Computed values

FeCo (P4mm) by r²SCAN -> C_abs/V of a small sphere in water (400–700 nm) 14 μm²/μm³, C_abs/V of a small sphere in water (700–1350 nm) 5.8 μm²/μm³
SrCaCu2 (R3m) by r2SCAN+rVV10 -> C_abs/V of a small sphere in water (400–700 nm) 45 μm²/μm³, C_abs/V of a small sphere in water (700–1350 nm) 6.3 μm²/μm³